Calculated properties

Q: What does r²SCAN on r²SCAN+rVV10 geometries give for a Cl atom (bonded to Si; Cl-Si 2.18 Å; one of 2 alike) of intact adsorbed SiCl4 on non-crystalline Al2O3 carrying 7.2 OH per nm² of surface (coverage 0.90 per nm²) (remark: one small patch, and a learned potential made the glass; the surface is metastable, as it has a lower form; a bond of the surface opens)?
A: The Bader charge of Cl (ground state) is -0.75 e, the Bader charge of Cl (with the core hole, counting its charge) is 0.03 e, the adsorbate's gain of Bader electrons with the core hole (which overstates the charge transfer) is 0.10 and the range of the initial-state Cl 2p3/2 shifts over the like atoms (highest less lowest) is 0.19 eV.

Q: What does r²SCAN on r²SCAN+rVV10 geometries give for a Cl atom (bonded to Ta, and to Si of the surface; one of 2 alike) of intact adsorbed TaCl5 on p(2×2) asymmetric-dimer reconstruction of clean Si(100) (coverage 0.85 per nm²) (remark: partly dissociated, with a bond stretched by over 18%; at best metastable, as a reacted form is lower)?
A: The Bader charge of Cl (ground state) is -0.70 e, the Bader charge of Cl (with the core hole, counting its charge) is -0.06 e, the adsorbate's gain of Bader electrons with the core hole (which overstates the charge transfer) is 0.27 and the range of the initial-state Cl 2p3/2 shifts over the like atoms (highest less lowest) is 0.20 eV.

Task: estimate the r²SCAN on r²SCAN+rVV10 geometries result for a Cl atom (bonded to Ti, and to Ru of the surface; one of 2 alike) of intact adsorbed TiCl4 on adsorbate-free Ru (0001) facet (coverage 0.99 per nm²).
Answer: Bader charge of Cl (ground state) -0.59 e, Bader charge of Cl (with the core hole, counting its charge) -0.03 e and adsorbate's gain of Bader electrons with the core hole (which overstates the charge transfer) 0.61

Task: estimate the r2SCAN meta-GGA result for Cl trapped at a vacancy in Ir (Fm-3m) (Cl next to 9 Ir).
Answer: Bader charge of Cl -0.28 e and Bader volume of Cl 12.7 Å³

Q: What does r²SCAN on r²SCAN+rVV10 geometries give for a Cl atom (bonded to Si, and to Hf of the surface) of intact adsorbed SiCl4 on non-crystalline HfO2 carrying 6.7 OH per nm² of surface (coverage 0.84 per nm²) (remark: one small patch, and a learned potential made the glass; at best metastable, as a reacted form is lower)?
A: The Bader charge of Cl (ground state) is -0.72 e, the Bader charge of Cl (with the core hole, counting its charge) is 0.00 e and the adsorbate's gain of Bader electrons with the core hole (which overstates the charge transfer) is 0.17.

Q: What does r²SCAN on r²SCAN+rVV10 geometries give for a Cl atom (bonded to Ta; Cl-Ta 2.26 Å) of intact adsorbed TaCl5 on α-quartz SiO2(0001) with a geminal silanol density of 9.7 nm⁻² (coverage 0.70 per nm²)?
A: The Bader charge of Cl (ground state) is -0.46 e, the Bader charge of Cl (with the core hole, counting its charge) is 0.14 e and the adsorbate's gain of Bader electrons with the core hole (which overstates the charge transfer) is 0.11.

Task: estimate the r²SCAN on r²SCAN+rVV10 geometries result for a Cl atom (bonded to Al, and to Ni of the surface) of intact adsorbed AlCl3 on clean NiSi(010) (Pnma setting, b the shortest axis) (coverage 0.89 per nm²) (remark: the thin slab distorts; the surface is metastable, as it has a lower form).
Answer: Bader charge of Cl (ground state) -0.74 e, Bader charge of Cl (with the core hole, counting its charge) -0.09 e and adsorbate's gain of Bader electrons with the core hole (which overstates the charge transfer) 0.49

Q: What does r²SCAN on r²SCAN+rVV10 geometries give for a Cl atom (bonded to Mo; Cl-Mo 2.26 Å) of intact adsorbed MoCl5 on Mo(110) with half a monolayer of O adsorbed at three-fold hollows in a (2×1) pattern (coverage 0.89 per nm²) (remark: partly dissociated, with a bond stretched by over 18%; at best metastable, as a reacted form is lower; a charge-transfer final state, so the main line may lie higher)?
A: The Bader charge of Cl (with the core hole, counting its charge) is 0.03 e and the adsorbate's gain of Bader electrons with the core hole (which overstates the charge transfer) is 0.88.